Simulation summary

[r²SCAN] monoclinic HfO2 (space group P21/c), interstitial B, net spin 0 μB at charge +3 and 1 μB at charge +2, in a metastable form at charge +3 (remark: one charge is never the lowest (negative U)): offset ΔQ of the potential energy curve minima for charge states +3 and +2 = 3.20 amu^½ Å, largest atom displacement on changing charge state, +3/+2 = 0.44 Å
[HISS] diamond cubic elemental silicon, (Al(Si)–Au(Si)) defect complex, total magnetic moment 2 μB for q = 0 and 1 μB for q = -1 (remark: the spin is unsure): offset ΔQ of the potential energy curve minima for charge states 0 and -1 = 2.34 amu^½ Å, largest atom displacement on changing charge state, 0/-1 = 0.12 Å
[DD-r2SCAN] α-aluminum(III) oxide (space group #167), Co(i) defect, spin-polarized, total moment 2 μB at charge state +3 and 3 μB at charge state +2, not the lowest-energy structure but a metastable one at charge state +3 (remark: a lower electronic state was found): offset ΔQ of the potential energy curve minima for charge states +3 and +2 = 1.32 amu^½ Å, largest atom displacement on changing charge state, +3/+2 = 0.13 Å
[r²SCAN] beta-trisilicon tetranitride, Ge(Si) defect, total magnetic moment 0 μB for q = 0 and 1 μB for q = -1 (remark: one charge is never the lowest (negative U)): offset ΔQ of the potential energy curve minima for charge states 0 and -1 = 2.52 amu^½ Å, largest atom displacement on changing charge state, 0/-1 = 0.24 Å
[HISS] alpha-quartz silicon(IV) oxide, Vac(Si) defect, spin-polarized, total moment 1 μB at charge state -1 and 0 μB at charge state -2, not the lowest-energy structure but a metastable one at charge state -1 (remark: one charge is never the lowest (negative U)): offset ΔQ of the potential energy curve minima for charge states -1 and -2 = 2.35 amu^½ Å, largest atom displacement on changing charge state, -1/-2 = 0.26 Å
[r²SCAN] 4H-carborundum (space group #186), Mo(i) defect, total magnetic moment 3 μB for q = +3 and 2 μB for q = +2 (remark: the spin is unsure): offset ΔQ of the potential energy curve minima for charge states +3 and +2 = 0.92 amu^½ Å, largest atom displacement on changing charge state, +3/+2 = 0.07 Å
[r²SCAN] wurtzite GaN (space group P63mc), Pt on Ga's site, net spin 2 μB at charge -1 and 1 μB at charge -2 (remark: one charge would lose its carrier to a band): offset ΔQ of the potential energy curve minima for charge states -1 and -2 = 5.20 amu^½ Å, largest atom displacement on changing charge state, -1/-2 = 0.35 Å